Relaxed structures from a DFT study of Si on Al's site next to a vacancy of Al in AlAs (F-43m)

They can include metastable forms, forms that only their symmetry keeps from distorting, and reference structures, such as a clean host or a free molecule. Many lattices were held, and may come from another functional. Learned potentials proposed many of the starting structures, and made any amorphous part.

A supercell with the defect (30 Al, 32 As and 1 Si atoms, charge -2), relaxed in r2SCAN:
63
Lattice="0 0 11.3573 0 11.3574 0 -11.3574 0 0" pbc="T T T"
Al -8.514 2.851 0.009
Al -2.753 2.899 0.049
Al -0.052 5.602 0.048
Al -8.513 8.503 0.015
Al -5.662 11.352 0.012
Al -0.003 11.353 0.018
Al -5.608 5.759 0.07
Al -2.896 8.44 0.078
As -9.955 1.435 1.439
As -4.25 1.445 1.409
As -7.068 4.268 1.429
As -9.963 7.1 1.418
As -7.09 9.933 1.432
As -1.42 9.934 1.439
As -1.549 4.393 1.497
As -4.13 6.966 1.552
Al -0.084 2.952 2.744
Al -8.517 0.007 2.827
Al -2.87 0.003 2.842
Al -8.52 5.687 2.832
Al -5.608 8.448 2.759
Al -5.617 2.87 2.9
Al -0.052 8.47 2.916
As -1.55 7.021 4.125
As -7.103 1.432 4.249
As -9.971 4.277 4.241
As -4.11 4.318 4.2
As -1.471 1.491 4.288
As -7.068 7.089 4.25
As -4.258 9.912 4.257
As -9.944 9.963 4.252
Si -2.931 2.885 5.633
Al -5.617 5.618 5.647
Al -0.084 5.774 5.566
Al -2.753 8.469 5.619
Al -5.67 11.354 5.642
Al -0.015 0.018 5.691
Al -8.531 2.867 5.652
Al -8.514 8.509 5.667
As -1.471 4.23 7.028
As -9.926 1.428 7.09
As -4.218 1.437 7.081
As -7.103 4.269 7.086
As -9.955 7.079 7.082
As -4.25 7.11 7.072
As -7.081 9.941 7.098
As -1.417 9.937 7.1
Al -0.015 2.828 8.501
Al -5.67 2.875 8.521
Al -8.517 5.691 8.511
Al -2.87 5.676 8.516
Al -5.662 8.506 8.524
Al -0.003 8.5 8.523
Al -2.812 11.344 8.531
Al -8.512 11.353 8.522
As -7.081 1.42 9.935
As -1.418 1.418 9.938
As -9.944 4.266 9.913
As -7.09 7.086 9.942
As -1.42 7.078 9.941
As -9.936 9.931 9.944
As -4.238 9.929 9.946
As -4.258 4.261 9.964

A supercell with the defect (30 Al, 32 As and 1 Si atoms, charge -2), relaxed in HSE06:
63
Lattice="0 0 11.3573 0 11.3574 0 -11.3574 0 0" pbc="T T T"
Al -8.513 2.853 0.009
Al -8.514 8.503 0.015
Al -5.662 11.352 0.012
Al -0.004 11.352 0.019
Al -2.751 2.9 0.05
Al -0.055 5.599 0.05
Al -5.604 5.762 0.073
Al -2.898 8.438 0.08
As -9.956 1.438 1.437
As -4.25 1.447 1.409
As -7.065 4.269 1.429
As -9.965 7.099 1.419
As -7.089 9.932 1.432
As -1.421 9.933 1.44
As -1.561 4.403 1.506
As -4.113 6.952 1.566
Al -0.086 2.955 2.742
Al -8.518 0.008 2.826
Al -2.87 0.003 2.843
Al -8.518 5.687 2.831
Al -5.604 8.446 2.756
Al -5.614 2.872 2.904
Al -0.055 8.468 2.919
As -1.561 7.012 4.114
As -7.104 1.432 4.248
As -9.972 4.278 4.24
As -4.099 4.321 4.197
As -7.064 7.089 4.249
As -1.472 1.493 4.29
As -4.258 9.911 4.257
As -9.946 9.962 4.252
Si -2.927 2.883 5.635
Al -5.614 5.614 5.646
Al -0.086 5.777 5.563
Al -2.751 8.468 5.618
Al -5.669 11.355 5.641
Al -0.016 0.018 5.69
Al -8.532 2.867 5.651
Al -8.513 8.509 5.665
As -1.472 4.228 7.025
As -9.927 1.428 7.09
As -4.216 1.441 7.077
As -7.103 4.27 7.086
As -9.956 7.081 7.08
As -4.25 7.11 7.071
As -7.081 9.942 7.098
As -1.418 9.936 7.1
Al -0.016 2.828 8.5
Al -5.669 2.877 8.52
Al -8.518 5.691 8.51
Al -2.87 5.675 8.515
Al -5.662 8.506 8.523
Al -0.004 8.499 8.523
Al -2.813 11.345 8.531
Al -8.513 11.353 8.522
As -7.081 1.42 9.934
As -1.418 1.418 9.939
As -9.946 4.266 9.914
As -7.089 7.086 9.943
As -1.421 7.078 9.942
As -9.937 9.931 9.944
As -4.239 9.929 9.947
As -4.258 4.261 9.965

A supercell with the defect (30 Al, 32 As and 1 Si atoms, charge -2), relaxed in PBEsol:
63
Lattice="0 0 11.3573 0 11.3574 0 -11.3574 0 0" pbc="T T T"
Al -8.514 2.851 0.008
Al -8.507 8.5 0.018
Al -5.66 11.349 0.015
Al -0.003 11.35 0.018
Al -2.746 2.906 0.052
Al -0.058 5.595 0.054
Al -5.587 5.759 0.088
Al -2.896 8.416 0.102
As -9.964 1.443 1.44
As -4.248 1.452 1.406
As -7.065 4.268 1.428
As -9.968 7.1 1.418
As -7.078 9.922 1.44
As -1.421 9.93 1.442
As -1.603 4.446 1.527
As -4.065 6.896 1.622
Al -0.105 2.969 2.73
Al -8.516 0.008 2.823
Al -2.871 0.006 2.844
Al -8.52 5.687 2.831
Al -5.587 8.43 2.759
Al -5.607 2.881 2.905
Al -0.058 8.464 2.923
As -1.603 6.991 4.072
As -7.102 1.44 4.245
As -9.984 4.283 4.235
As -4.07 4.357 4.161
As -7.065 7.09 4.25
As -1.472 1.499 4.284
As -4.258 9.91 4.258
As -9.948 9.962 4.251
Al -0.104 5.788 5.549
Al -5.672 0.001 5.641
Al -8.538 2.873 5.645
Si -2.936 2.893 5.625
Al -5.607 5.613 5.637
Al -2.746 8.466 5.612
Al -0.018 0.023 5.687
Al -8.514 8.51 5.668
As -1.472 4.234 7.019
As -9.924 1.43 7.088
As -4.219 1.44 7.078
As -7.102 4.274 7.078
As -9.964 7.078 7.075
As -4.248 7.112 7.066
As -7.079 9.94 7.1
As -1.418 9.936 7.099
Al -0.018 2.831 8.495
Al -5.672 2.877 8.517
Al -8.516 5.695 8.51
Al -2.871 5.675 8.512
Al -5.66 8.503 8.526
Al -0.003 8.5 8.526
Al -2.818 11.339 8.536
Al -8.512 11.353 8.523
As -7.079 1.418 9.935
As -1.418 1.419 9.939
As -9.948 4.268 9.913
As -1.421 7.076 9.945
As -9.932 9.928 9.947
As -4.258 4.26 9.966
As -7.078 7.078 9.954
As -4.234 9.913 9.962

A supercell with the defect (30 Al, 32 As and 1 Si atoms, charge -2), relaxed in RPBE:
63
Lattice="0 0 11.3573 0 11.3574 0 -11.3574 0 0" pbc="T T T"
Al -8.515 2.851 0.008
Al -8.508 8.5 0.018
Al -0.002 11.348 0.02
Al -5.66 11.351 0.013
Al -2.743 2.907 0.053
Al -0.059 5.593 0.056
Al -5.59 5.763 0.086
Al -2.903 8.416 0.102
As -9.963 1.443 1.441
As -4.249 1.453 1.406
As -7.066 4.269 1.427
As -9.968 7.1 1.418
As -7.079 9.924 1.437
As -1.422 9.927 1.441
As -1.603 4.445 1.532
As -4.07 6.897 1.621
Al -0.103 2.968 2.729
Al -8.515 0.009 2.824
Al -2.87 0.004 2.841
Al -8.521 5.687 2.831
Al -5.59 8.432 2.755
Al -5.609 2.883 2.905
Al -0.059 8.462 2.925
As -1.603 6.987 4.073
As -7.1 1.44 4.246
As -9.983 4.282 4.236
As -4.073 4.361 4.158
As -7.066 7.091 4.249
As -1.47 1.496 4.282
As -4.258 9.909 4.258
As -9.948 9.962 4.25
Al -5.671 -0.001 5.641
Al -8.537 2.873 5.645
Si -2.937 2.893 5.625
Al -5.609 5.614 5.635
Al -0.103 5.789 5.55
Al -2.743 8.465 5.611
Al -0.017 0.023 5.686
Al -8.515 8.51 5.667
As -1.47 4.236 7.021
As -9.924 1.43 7.088
As -4.219 1.438 7.08
As -7.101 4.272 7.078
As -9.963 7.078 7.075
As -4.249 7.113 7.065
As -7.081 9.94 7.099
As -1.414 9.932 7.098
Al -0.017 2.832 8.495
Al -5.671 2.877 8.519
Al -8.516 5.695 8.509
Al -2.871 5.677 8.514
Al -5.66 8.505 8.524
Al -0.002 8.498 8.528
Al -2.813 11.34 8.536
Al -8.513 11.353 8.522
As -7.081 1.419 9.935
As -1.414 1.42 9.943
As -9.948 4.268 9.914
As -1.422 7.077 9.949
As -9.931 9.928 9.947
As -4.258 4.26 9.966
As -7.079 7.081 9.951
As -4.234 9.915 9.961
